First-principles data

Task: estimate the r2SCAN result for K₂MgMoO₂(AsO₄)₂ in P1.
Answer: mean atomic volume 15.2 Å³/atom

Task: estimate the r2SCAN+rVV10 result for GaAlAsP in Pmm2.
Answer: mean atomic volume 21.4 Å³/atom

Task: estimate the r2SCAN+rVV10 result for Dy₄InSe₃ in I4/mmm.
Answer: density 8.37 g/cm3, formation energy ΔE_cp relative to the most competing phases -6 meV/atom and DOS at the Fermi level 0.24 per eV per atom

Task: estimate the r2SCAN result for Pd₅Ga₃ in Pbam.
Answer: shear modulus μ 41 GPa and Young's modulus 113 GPa

Task: estimate the the study of a defect (r2SCAN, against HSE06's band edges) result for Cdᵢ in MgGa₂GeN₄ in I4̄2m.
Answer: defect formation energy at mid-gap under the most favorable growth conditions 4.67 eV and ΔE_f of the interstitial (E_F at mid-gap, μ of the pure element) 4.67 eV

Task: estimate the r2SCAN+rVV10 result for Mg₄Pt₂GaSi in P6̄m2.
Answer: compression modulus 106 GPa

Task: estimate the r2SCAN result for FeNiSb4 in P2/m.
Answer: largest site-resolved magnetic moment 1.44 μB, volume magnetization μ_0M 0.00 T, magnitude of the spin polarisation P at the Fermi energy 0.00 % and min(E_non-FM) − E_FM -14 meV per magnetic atom

Task: estimate the r2SCAN result for marcasite-type cobalt ditelluride.
Answer: net magnetic moment μ 0.33 Bohr magnetons per atom

Task: estimate the HSE06 result for HfSnO₄ in P2/c.
Answer: computed bandgap energy 5.20 eV

Task: estimate the r2SCAN result for TiCo₂Be in Fm3̄m.
Answer: formation enthalpy -0.35 eV/atom

Q: What does HSE06 give for Li2MgFeSi5O13 in P-1?
A: The computed E_g^dir is 3.97 eV.

Q: What does RPBE give for the (100) face of Pt₅Ge₂ in C2/c?
A: The H adsorption energy (RPBE) is -0.13 eV, the S adsorption energy (RPBE) is -0.457 eV and the RPBE adsorption energy difference E_ads(H) − E_ads(S) is 0.33 eV.

Q: What does band alignment in G0W0 (on r2SCAN's bands) give for the (001) face of magnesium orthostannate in Imma (remark: from the mean of two faces 0.4 eV apart; about 1.0 eV more on a face of like energy)?
A: The G₀W₀ ionisation potential (IP) is 8.22 eV and the electron affinity χ at the G_0W_0 level is 3.93 eV.

Q: What does RPBE give for the (0001) face of WCo₇ in P6̄m2?
A: The H adsorption energy (RPBE) is -0.51 eV, the S adsorption energy (RPBE) is -1.96 eV and the RPBE adsorption energy difference E_ads(H) − E_ads(S) is 1.45 eV.

Task: estimate the HSE06 result for tricadmium silicate in P4/nmm.
Answer: computed E_g^dir 2.54 eV and computed band gap in the presence of spin-orbit coupling 2.54 eV

Task: estimate the the study of doping limits (r2SCAN+rVV10, against HSE06's band edges) result for Cd3BeTe4 in P-43m.
Answer: n-type doping limit below the conduction band minimum 0.39 eV and VBM-referenced Fermi energy at the hole-doping limit -0.40 eV

Task: estimate the DD-RSH-CAM, as a correction to r2SCAN+rVV10 result for the (101̄0) face of lithium chloride in P6₃mc.
Answer: electron affinity χ calculated with DD-RSH-CAM 0.15 eV and ionisation energy of the most stable surface (DD-RSH-CAM) 10.10 eV

Q: What does r2SCAN+rVV10 give for Fe₄Ni₃ in P1̄?
A: The density is 8.47 g/cm3, the formation energy ΔE_cp relative to the most competing phases is 30 meV/atom, the cohesive energy per atom is 4.98 eV/atom and the DOS at the Fermi level is 0.68 per eV per atom.

Q: What does r2SCAN give for the (31-1) surface of SrCa3O4 in C2/m?
A: The NH₃ adsorption energy at a metal or metalloid cation site is -0.53 eV.

Q: What does r2SCAN+rVV10 give for the (001) surface of DySe2 in P4/nmm?
A: The surface energy σ is 0.69 J m⁻².

Q: What does r2SCAN+rVV10 give for the (110) surface of Cu15Hg8ReSi8Te24S8 in P1?
A: The surface energy σ is 0.48 J m⁻².

Task: estimate the r2SCAN result for the (0001) face of PbGe(BO₃)₂ in R3̄.
Answer: surface energy σ 0.47 J m⁻²

Task: estimate the HSE06 result for Dy₄Te₃S₄ in C2/m (remark: 4f levels left out).
Answer: computed E_g^dir 2.14 eV and computed band gap in the presence of spin-orbit coupling 2.05 eV

Q: What does r2SCAN give for Mo₃Cr₂₂Ni₅₀ in P1?
A: The mean atomic volume is 11.2 Å³/atom.